NiPt(11-20) surface in R-3m, no. 166, 5.3 Å thick film
functional: PBEsol
electron work function: 4.79 eV

Ge2NiPt(100) surface in Pmn21, no. 31, 3.6 Å thick film
functional: PBE
electron work function: 4.89 eV

C2SiZr(010) surface in Pmc21, no. 26, 18.7 Å thick film
functional: PBE
electron work function: 3.33 eV

NbP(110) surface in I41md, no. 109, 3.5 Å thick film
functional: PBEsol
electron work function: 4.34 eV